First-principles data

Crystal & Space group & Case & Theory & Remark & Result \\
\hline
product complex (PC) for Rh(OH)$_2$F$_4$ + H$_2$O → Rh(OH)$_3$F$_3$ + HF (protolysis, gas phase) & - & quartet state & PW6B95-D3(BJ)//ωB97X-D3(BJ) & not checked against measurements & relative enthalpy at 298 K (vs. separated reactants) -53.1 kJ/mol \\
AlN & - & Hf$_{Al}$-V$_{N}$ pair, charge -1, spin 1/2, about C1 symmetry, nucleus: N with 4 Al at 1.87 to 1.96 Å, 3.53 Å from the atom with the most spin, mean of 2 alike & HSE06 & - & p-projected spin magnetization within the atom's PAW sphere 0.033 electrons \\
HfZrO$_4$ & Pc & Al$_{Hf}$-H$_{i}$ pair, polar orthorhombic phase, Hf and Zr in alternate (001) planes, charge +1, spin 1/2, about C1 symmetry, nucleus: Al with 6 O at 1.86 to 2.14 Å and 1 H at 2.13 Å, part of the defect, 2.14 Å from the atom with the most spin & DD-PBE0 on HSE06 geometries & a lower, rearranged state exists & ²⁷Al quadrupolar coupling constant 4.43 MHz; spin-up minus spin-down electron count in the atom's Voronoi cell -0.005 electrons \\
bare Al(100) & - & one impact of a neutral 50 eV Ar atom, incident along the normal, aimed at a point 0.1 Å from the highest Al atom, on a line that passes 0.10 Å from Al at the top and 1.90 Å from Al 2.1 Å below the top, slab at 0 K & r2SCAN molecular dynamics & the slab is thin for this impact; one trajectory, not a mean & largest depth attained by Ar along the inward normal from the uppermost host atom (negative above it) 0.27 angstrom \\
NHNH* dissociation to 2 NH* on Rh(100) & - & - & RPBE//rev-vdW-DF2 & - & transition-state energy relative to the adsorbed reactant 0.84 eV; E$_a$,app (from the gas-phase reactant) -1.27 eV \\
3C-SiC & F$\bar{4}$3m & Mn$_{Si}$, 3C polytype, charge 0, spin 3/2, about Cs symmetry, nucleus: Si with 4 C at 1.85 to 1.89 Å, 3.13 Å from the atom with the most spin & HSE06 & the isotropic part lacks core polarization & smallest-magnitude principal value of the ²⁹Si hyperfine tensor -11.8 MHz; ²⁹Si hyperfine parameter A$_2$ (principal values ordered by magnitude) -12.3 MHz; ²⁹Si HF tensor principal value A$_{ii}$ (largest in magnitude) -15.0 MHz \\
an α-In2Se3-type monolayer of In2Se2Te (Se-In-Te-In-Se from the bottom) & - & in a form with sixfold metals and the middle anion centred (AbCaB), on its own relaxed lattice & LDA & not checked against measurements; rough, as the gap is nearly or fully closed; the gap closes away from the polar form, so it's sensitive to the k-mesh & E − E$_{polar}$ -108.26 meV per 5-atom cell \\
monoclinic HfO$_2$ & - & W$_{Hf}$-V$_{O}$ pair, at the O site with 3 Hf neighbors (average distance 2.08 Å), spin moment 3 μB in the -1 charge state and 2 μB in the -2 charge state & r2SCAN & the spin is unsure; the host also self-traps holes; such values missed their lab check & emission FWHM at 0 K for hole capture in charge state -2 0.47 eV \\
the reaction RuCl2(CO)3* → RuCl(CO)3* + Cl* on Ru(0001) precovered with 9.8 H per nm² & - & 1.02 nm² cell & rev-vdW-DF2 & - & Ru-Cl bond length in the transition state (breaking bond) 3.02 angstrom; magnitude of the imaginary frequency at the transition state in the rigid-slab approximation 79 1/cm; Bader charge on the adsorbate in the transition state (net) -0.82 e; E$_{ZPE}$(TS) − E$_{ZPE}$(IS) -0.01 eV \\
theta-Al$_2$O$_3$ & - & F$_{O}$-F$_{O}$ pair, charge +1, spin 1/2, on the O site with 3 Al at a mean 1.83 Å and the O site with 3 Al at a mean 1.79 Å, about C1 symmetry, nucleus: Al with 2 O at 1.76 to 1.77 Å and 2 F at 1.85 to 1.90 Å, with the most spin & r2SCAN on HSE06 geometries & this charge is never the stable one; the isotropic part lacks core polarization & isotropic ²⁷Al HFCC 748 MHz; axial part b of the aluminum-27 hyperfine interaction (A∥ = A$_{iso}$ + 2b) 30.0 MHz \\
TiSi$_2$ & Cmcm & C49 structure with a < c < b, stretched along [100] under uniaxial stress & r2SCAN & - & E (small strain) 248 GPa \\
vacant O site near the interface of orthorhombic-phase Hf$_{0.5}$Zr$_{0.5}$O$_2$(100) on amorphous Al$_2$O$_3$ & - & 2.3 Å into the amorphous Al2O3 from interface 1, total charge 0, reaction: the O vacancy + H2 → 2 H on its cations & RPBE & one path at one site in one model; not checked against measurements & initial-state energy relative to the isolated neutral site and gas-phase H$_2$ 1.04 eV; saddle-point energy relative to the neutral site and H$_2$ at infinite separation 1.88 eV; final-state energy relative to the isolated neutral site and gas-phase H$_2$ -0.05 eV \\
the gas-phase dissociation Y(NEtMe)2(OH)⁻ → Y(NEtMe)(OH) + NEtMe⁻ & - & - & ωB97M-V//ωB97X-D3(BJ) & not checked against measurements & dissociation energy at 0 K 3.23 eV \\
gas-phase silylation Pt(MeCp)(CH3)3 + SiHCl3 → Pt(SiCl3)(MeCp)(CH3)2 + CH4 & - & - & ωB97M-V//ωB97X-D3(BJ) & not checked against measurements & Δ$_r$H(298 K) -157.0 kJ/mol; reaction Gibbs free energy (T = 100 °C, p = 1 bar) -143.5 kJ/mol; reaction Gibbs free energy (T = 200 °C, p = 1 bar) -139.3 kJ/mol; reaction Gibbs free energy (T = 300 °C, p = 1 bar) -135.0 kJ/mol; reaction Gibbs free energy (T = 400 °C, p = 1 bar) -130.6 kJ/mol \\
fluorinated wurtzite ZnO(10-10), with 11.9 F per nm² & - & surface F atom (bonded to Zn, and to Mo of the adsorbate; 0.1 Å below the adsorbate-free surface's top heavy atom) beside intact adsorbed MoO2Cl2, coverage 0.75 per nm² & r2SCAN on r2SCAN+rVV10 geometries & the surface is metastable, as it has a lower form; partly dissociated, with a bond stretched by over 18%; at best metastable, as a reacted form is lower; a bond of the surface opens & Bader charge on F in the ground state -0.73 e; F Bader charge (core-hole state, incl. hole charge) -0.02 e \\
gas-phase reaction Ru(C2H5)Cp(CO)2 + Si(CH3)(OSiH3)3 → Ru(CH3)Cp(CO)2 + Si(OSiH3)3(CH2CH3) & - & second reactant: a molecular model of a methyl; surface modeled: a low-k organosilicate & r2SCAN-D4//ωB97X-D3(BJ) & not checked against measurements & Δ$_r$H(298 K) 8.3 kJ/mol \\
a single Ti adatom at a close-packed step of W(110) & - & - & r2SCAN+rVV10 & the slab's magnetism may be an artefact & energy change on moving from the terrace to the foot of the step -0.618 eV \\
CH$_3$C(CH)CH$_3$ on Si-terminated Mo$_5$Si$_3$(110) & - & - & rev-vdW-DF2 & - & shortest interfacial C–Si bond, adsorbate C to surface Si 1.85 angstrom; shortest interfacial C–Mo bond, adsorbate C to surface Mo 2.33 angstrom; internal C-C bond length of the adsorbate 1.53 angstrom \\
amorphous Ga-Zn oxide (Ga:Zn = 2:1) & - & Ga atom (neighbours O at 1.89, 1.95, 1.95 and 2.03 Å; H at 1.62 Å; nearest metal Ga at 2.76 Å; 1.62 Å from the defect) at an O vacancy holding two H (charge 0; as two H on metals; the missing O was bonded to 2 Ga and 2 Zn; nearest metals Ga at 2.2 Å, Ga at 2.4 Å, Zn at 2.5 Å, Zn at 2.6 Å and Ga at 3.6 Å) & HSE06 on r2SCAN geometries & such values missed their lab check; a learned potential made the glass; the sign means little, as η is near 1 & ⁷¹Ga NMR quadrupolar coupling parameter C_Q -21.8 MHz; η (EFG) 0.95 \\
monoclinic HfO$_2$(001)/amorphous SiO$_2$ stack & - & Hf atom (bonded to 4 O at 1.94 to 2.23 Å and 1 Hf at 3.23 Å; 1.7 Å from the defect's centre; 1.0 Å into the monoclinic HfO2 from the interface) at an O vacancy (charge 0; 0.8 Å into the monoclinic HfO2 from the interface) in a stack & r2SCAN ΔSCF on HSE06 geometries & atoms' shifts narrowly missed their lab check; one small model of the interface; the frozen core made Hf's shifts 21% too large in test molecules & ΔBE of Hf 4f (reference: mean line inside monoclinic HfO$_2$, defect absent) -0.73 eV \\
cubic BN & - & Si$_{B}$-V$_{B}$ pair, charge -1, spin 1/2, about Cs symmetry, nucleus: B with 4 N at 1.52 to 1.58 Å, 1.52 Å from the atom with the most spin, mean of 2 alike & r2SCAN on HSE06 geometries & in a test radical the isotropic part was over 25% off the all-electron value & a$_{iso}$(¹¹B) -23.1 MHz; axial part b of the boron-11 hyperfine tensor (where A∥ = a + 2b) 2.81 MHz \\
diffusion of the interstitial Cu along the Σ5 (210)[001] symmetric tilt grain boundary in rock-salt ZrN & - & - & PBEsol & not checked against measurements & migration barrier along [001] 0.98 eV; migration barrier along [1$\bar{2}$0] 4.85 eV; minimum migration barrier over directions, relative to the bulk value 0.09 eV; migration barrier in the easiest direction minus the bulk's, plus the segregation energy -7.32 eV \\
the reaction Ta((CH3)3CN)* → Ta* + (CH3)3CN* on Al-terminated Al3Ta(110) precovered with 17.2 Al per nm² & - & 1.4 nm² cell & harmonic transition-state theory on RPBE//rev-vdW-DF2 & the surface itself rearranges; an adsorbed state may be short-lived; the barrier may be far too high, as the path may not begin at the reactant's lowest pose; a lower path, on which other bonds change too, may exist; only an estimate, as no saddle converged & log10 of the reverse rate constant in s⁻¹ at 300 °C, per site at unit coverages -1.7 \\
bare (010) β-Ga$_2$O$_3$ & - & O atom (in C4H10AlO; bonded to C and Al, and to Ga of the surface) of reacted AlMe2(OiPr) (split into C4H10AlO (on Ga and O) and CH3 (on Ga)), surface coverage 0.73 nm⁻² & r2SCAN+rVV10 & the surface is metastable, as it has a lower form; other products may be lower & bond length d(O-C) 1.45 angstrom; bond length d(O-Al) 1.99 angstrom; d(O–Ga_surf) 1.87 angstrom; height above the topmost non-hydrogen atom of the adsorbate-free surface 1.6 angstrom \\